First-principles data

With LAK on r2SCAN geometries, we obtain for a Zn atom (neighbours O at 1.91, 1.97, 2.03, 2.09 and 2.47 Å; nearest metal In at 2.91 Å; 4.85 Å from the defect) at an O vacancy (charge +1; the missing O was bonded to 2 In and 1 Ga; nearest metals In at 1.7 Å, Ga at 1.8 Å, In at 2.5 Å, Ga at 2.9 Å and Zn at 3.0 Å) in amorphous In-Ga-Zn oxide (In:Ga:Zn = 2:3:1) (remark: not checked against measurements; a learned potential made the glass; the isotropic part lacks core polarization; this form is never the stable one in HSE06) an isotropic ⁶⁷Zn hyperfine coupling of 14.9 MHz, a principal ⁶⁷Zn hyperfine value (smallest in size) of 13.8 MHz, a principal ⁶⁷Zn hyperfine value (middle in size) of 14.1 MHz and a principal ⁶⁷Zn hyperfine value (largest in size) of 16.7 MHz.
With LAK, we obtain for BaAu2In2 intermetallic (Pnma, no. 62) (r2SCAN structure, axes b < a < c) a ballistic conductance per area (across the (111) plane) of 0.439 ×10¹⁵ S/m².
With PBEsol on r2SCAN+rVV10 geometries, we obtain for a zero-bias MIM junction of FE ZrO2(001) (Pca2_1) with V(110) on both sides (8 cation planes thick, bcc V strained to fit the film, abrupt single-domain model, polarization counted from cubic fluorite) (remark: not checked against measurements; a band edge is near the Fermi level in r2SCAN+rVV10, so carriers may spill into the film) an out-of-plane electric field in the film (negative if it opposes the polarization) of -2.8 MV/cm.
Calculations on P at the O position (PO) in quartz (SiO2) (P3221, no. 154) (charge 0, spin 1/2, about C1 symmetry, nucleus: O with 2 Si at 1.61 Å, 2.97 Å from the atom with the most spin) with r2SCAN on HSE06 geometries (remark: in a test radical the isotropic part was over 25% off the all-electron value) yield an isotropic ¹⁷O hyperfine coupling a of -11.6 MHz and an axial ¹⁷O hyperfine coupling b (A∥ = a + 2b) of -2.47 MHz.
Calculations on an In atom (with a share of the trapped electrons; neighbours O at 2.17, 2.18 and 2.44 Å; H at 2.10 Å; nearest metal In at 3.03 Å; 1.89 Å from the defect) at an O vacancy holding one H (charge -1; as H on metal; the missing O was bonded to 2 In and 1 Ga; nearest metals In at 1.9 Å, Ga at 2.1 Å, In at 2.3 Å, Zn at 2.7 Å and Zn at 3.2 Å) in non-crystalline In–Ga–Zn oxide with [In]:[Ga]:[Zn] = 2:1:1 with HSE06 on r2SCAN geometries (remark: such values missed their lab check, which had only other elements; a learned potential made the glass; it may ionize in a larger cell; metals trap two of the electrons, and in HSE06 such forms are almost never as stable as charge +1; the sign means little, as η is near 1) yield a quadrupole coupling C_Q of ¹¹⁵In of -274 MHz and a field-gradient asymmetry η of 0.99.
Calculations on a free-standing (-101) slab of monoclinic (P21/c) ZrO2 with 8 cation layers (with 3 HCl taken up on each face per 35 Å² cell) with r2SCAN+rVV10 (remark: not checked against measurements; sensitive to the arrangement of H; the k-mesh can miss a band edge) yield an electron affinity (from the bulk band edge, mean of both faces) of 4.34 eV.
Calculations on a Zn atom (bonded to 5 O; 3.52 Å from the defect) at interstitial H (charge -1; as H on metal; nearest metals Ga at 1.5 Å, Ga at 2.3 Å, Zn at 2.5 Å, Zn at 3.0 Å and Ga at 3.1 Å) in amorphous In-Ga-Zn oxide (In:Ga:Zn = 1:1:4) with r2SCAN (remark: not checked against measurements; a learned potential made the glass; usually not the lowest form at this charge; without the cell's charged background, about 0.2 eV higher per unit of positive charge; with the core hole its sign may differ) yield an initial-state Zn 1s binding-energy shift (relative to its element's mean in the defect-free film) of -0.60 eV and an initial-state Zn 1s binding-energy shift (relative to the same atom without the defect) of -0.03 eV.
With r2SCAN+rVV10//rev-vdW-DF2, we obtain for the MoF5 + SiCl3 → MoF4 + SiCl3F reaction with all species adsorbed on Si-terminated Mo3Si(110) (remark: the same calculation in rev-vdW-DF2 missed its lab check; further bonds break past the saddle) an activation barrier from the separately adsorbed reactants of 1.01 eV.
Calculations on wurtzite AlN with Zn on 12.5% of the cation sites and W on 4.17% of the cation sites (stress-free, one quasi-random Al40Zn6W2N48 cell) with r2SCAN+rVV10 yield a mean Born effective charge of Al (perpendicular to c) of 2.61 e, a mean Born effective charge of Al (along c) of 2.76 e, a mean Born effective charge of Zn (perpendicular to c) of 1.81 e, a mean Born effective charge of Zn (along c) of 1.97 e, a mean Born effective charge of W (perpendicular to c) of 3.38 e and a mean Born effective charge of W (along c) of 4.43 e.
With r2SCAN+rVV10, we obtain for an isolated Co atom on suspended defect-free single-layer h-BN, strained 6% biaxially in tension (remark: this method missed its lab check) a binding energy (at its deepest site, against the free atom, positive if bound) of 1.01 eV, an energy relative to the free atom (at the transition state for passing through) of 1.05 eV, an energy relative to bulk Co (at its deepest site) of 3.89 eV and an energy relative to bulk Co (at the transition state for passing through) of 5.94 eV.
Calculations on an unsupported (100) thin film of fluorite-structured CeO2 (Fm-3m) with 6 cation layers (with 3 H2O taken up on each face per 29 Å² cell) with r2SCAN+rVV10 (remark: not checked against measurements; some molecules are loosely bound and turn easily; sensitive to the arrangement of H) yield a spacing between cation layers 1 and 2 (counted from the face with the higher vacuum level) of 2.713 Å, a spacing between cation layers 2 and 3 (counted from the face with the higher vacuum level) of 2.713 Å, a spacing between cation layers 3 and 4 (counted from the face with the higher vacuum level) of 2.713 Å, a spacing between cation layers 4 and 5 (counted from the face with the higher vacuum level) of 2.713 Å and a spacing between cation layers 5 and 6 (counted from the face with the higher vacuum level) of 2.713 Å.
With rev-vdW-DF2, we obtain for subsurface interstitial H under the Ru/Si-terminated CsCl-type RuSi(110) surface (the most weakly bound atom of an adsorbed layer of 9.6 H atoms/nm² (7 per cell), with the others left on the surface, most stable site 2.15 to 4.3 Å deep) a vibrational frequency of H in the fixed host (lowest of three modes) of 585 cm⁻¹, a vibrational frequency of H in the fixed host (middle of three modes) of 1153 cm⁻¹ and a vibrational frequency of H in the fixed host (highest of three modes) of 1653 cm⁻¹.
With HISS, we obtain for interstitial H in amorphous In-Ga-Zn oxide (In:Ga:Zn = 2:1:2) (mean over sites) (remark: a learned potential made the glass; not checked against measurements) a transition level below conduction band (+1/-1, counting only the hydride at -1) of -0.73 eV.
Calculations on Ni3Sn (Pmmn) (with the a axis shorter than b) with PBEsol (remark: not checked against measurements) yield a ballistic conductance per area (across the (111) plane) of 0.757 ×10¹⁵ S/m² and a ballistic conductance per area (mean over all planes) of 0.745 ×10¹⁵ S/m².
With LAK on r2SCAN geometries, we obtain for an In atom (bonded to 6 O at 2.03 to 2.36 Å) in In2O3 in the amorphous phase (defect-free, quenched sample 2) (remark: such values missed their lab check, which had only other elements; a learned potential made the glass) a quadrupole coupling C_Q of ¹¹⁵In of 175 MHz.
Calculations on the second transition state in the aqueous cleavage of the Si-H bond of Si(GeH3)(SiH3)2-H (a cluster model of SiGe) by water (3 further explicit waters, in pure water, associative path; at this point: Si-H breaks and 2 H transfers) with ωB97M-V/SMD//B3LYP-D4 yield a Si-H Wiberg bond order (bond to the leaving group) of 0.40, an intrinsic atomic orbital charge on the central Si of 0.51 e and an intrinsic atomic orbital charge on the leaving H of -0.31 e.
With RPBE ΔSCF on r2SCAN+rVV10 geometries, we obtain for a surface Ru atom (bonded to H and 9 Ru, and to B of the adsorbate; 1.2 Å below the adsorbate-free surface's top heavy atom) beside intact adsorbed B2H6 on Ru(0001), with a quarter layer of O in hcp hollows (2×2) (coverage 0.99 per nm²) (remark: its lab check passed, but had no case like this; at best metastable, as a reacted form is lower) a core-level Ru 3d5/2 binding energy (from the Fermi level, calibrated to one measured line) of 279.65 eV and a core-level Ru 3d5/2 binding-energy shift (relative to the substrate's own line) of -0.34 eV.
With HSE06, we obtain for the Σ83 (735)[11-2] symmetric tilt grain boundary in diamond-cubic C (remark: not checked against measurements; the cut leaves faces that lie above the crystal's plain ones) a work of separation of 8.25 J/m².
With r2SCAN-D4//ωB97X-D3(BJ), we obtain for dissociative electron attachment to gas-phase FeI2(CO)4 yielding FeI(CO)4⁻ + I (remark: not checked against measurements; the double hybrid and the other functionals disagree) a thermochemical threshold energy at 0 K of -1.44 eV.
Calculations on polar orthorhombic (Pca21) HfO2 with Y on 6.25% of the cation sites, Ce on 3.12% of the cation sites and compensating vacancies on 1.56% of the O sites (stress-free, one quasi-random Hf29Y2CeO63 cell, uniform polarization reversal with oxygen crossing the cation planes, through Pbcm) with HSE06 on r2SCAN+rVV10 geometries yield a calculated band gap (at the transition state) of 3.39 eV.
With PBEsol ΔSCF on r2SCAN geometries, we obtain for O at an interstitial site (O(i)) in gallium arsenide (GaAs) (charge 0, atom: Ga with 1 O at 1.83 Å and 3 As at 2.42 to 2.43 Å, 1.8 Å from the defect) (remark: such values missed their lab check, which had only other elements; one k-point can split like atoms by about 0.3 eV; it probably gave Ga-O's shift in GaAs the wrong sign) a core-level Ga 2p binding-energy shift (relative to the perfect crystal) of -0.21 eV.
With PBEsol + Boltzmann transport with a constant mean free path, we obtain for lithium palladium hydride (Li2PdH2) (I4/mmm, no. 139) (r2SCAN structure) (remark: the same calculation in r2SCAN missed its lab check; so anisotropic that a polycrystal's value can lie far from the mean) an apparent carrier density from the size of the mean Hall coefficient at 295 K of 1.15 ×10²² cm⁻³ and a Hall mobility at 295 K per nm of mean free path of 1.60 cm²/(V s).
With LDA, we obtain for tetragonal (P42/nmc) Hf0.5Zr0.5O2 with Ni on 6.25% of the cation sites and compensating vacancies on 3.12% of the O sites (stress-free, one quasi-random Hf15Zr15Ni2O62 cell) (remark: the same calculation in r2SCAN+rVV10 missed its lab check) a mean static permittivity (at fixed strain) of 35.1, a lowest principal static permittivity (at fixed strain) of 20.8, a middle principal static permittivity (at fixed strain) of 37.4 and a highest principal static permittivity (at fixed strain) of 47.1.
With ωB97M-V//ωB97X-D3(BJ), we obtain for gaseous ZrMeF2 (name: difluoro(methyl)zirconium) (remark: not checked against measurements) a vertical ionization energy of 7.56 eV, an adiabatic ionization energy of 7.25 eV, a vertical electron affinity of 0.71 eV, an adiabatic electron affinity of 0.80 eV and an anion vertical detachment energy of 0.83 eV.